DFT results

Al3PAs2 (space group C222) by PBE+D4 (remark: doubtful: it includes the strain energy of another functional's geometry) -> energy relative to the I-4m2 order -0.677 meV/atom
SnGe (space group P63mc), -1.2% uniaxial strain along [0001] by DFT-r2SCAN -> volume 28.5 Å³/atom
CoAl (space group Pm-3m), on the lattice of RuAl by DFT-PBE -> density of states within about 0.2 eV of the Fermi level 0.602 states/eV per atom, mean Fermi velocity 2.720 10⁵ m/s, largest spin moment on one atom 0.091 μB
WMoTe4 (space group P-6m2), +0.8% biaxial strain in the (0001) plane by rev-vdW-DF2 -> lattice constant a 3.578 Å, lattice constant c 14.05 Å, density 8.424 g/cm³, mean distance to the nearest neighbour 2.746 Å, shortest distance from Mo to its first shell of neighbours 2.744 Å, longest distance from Mo to its first shell of neighbours 2.744 Å
Pt2Si (space group P-62m) by DFT (LDA) (remark: doubtful: it includes the strain energy of another functional's geometry) -> energy of formation -0.66 eV/atom; vs measured: Pt2Si (I4/mmm): formation enthalpy = -213 kJ/mol, or -0.737 eV/atom (298 K)
TiCrN2 (space group P4/mmm), -2.4% biaxial strain in the (110) plane by DFT-PBEsol (remark: doubtful) -> energy relative to the unstrained cell 24.37 meV/atom
SnSi2 (space group P3m1), -1.2% biaxial strain in the (0001) plane by DFT-PBEsol -> density of states within about 0.4 eV of the Fermi level 0.177 states/eV per atom
CoFeN2 (space group P-4m2) by DFT-r2SCAN -> density of states within about 0.2 eV of the Fermi level 0.620 states/eV per atom, mean Fermi velocity 3.287 10⁵ m/s
SnSi2Ge3 (space group P3m1), +0.8% uniaxial strain along [1-100] by DFT-PBEsol -> volume 23.8 Å³/atom
In3Au5O4 (space group C2/m) by DFT (LDA) -> density of states within about 0.4 eV of the Fermi level 0.179 states/eV per atom
L12 TiCo3 by DFT-PBE (remark: without LO-TO splitting) -> top optical phonon 283 cm-1
beta-AgI (space group P63mc) by DFT (LDA) -> calculated smallest direct gap 1.088 eV; vs measured: band gap = 2.8 eV (wurtzite, 300 K)
Zr2S3Se, sheet, -0.8% biaxial strain in its plane by DFT-PBEsol -> calculated smallest direct gap 0.961 eV
Pb2ZrHfO6 (space group Pmm2) by DFT-PBE -> density 8.765 g/cm³, mean distance to the nearest neighbour 2.116 Å, lattice constant a 4.156 Å, lattice constant b 5.897 Å, lattice constant c 6.031 Å, mean distance from the Hf site to its 6 nearest neighbours 2.102 Å
CuAgCl2 (space group P4/mmm) by PET-MAD-S 1.6 (machine-learned potential) -> volume 19.1 Å³/atom
C14 Laves phase TiFe2 by DFT-PBE (remark: doubtful) -> net moment 0.86 μB/atom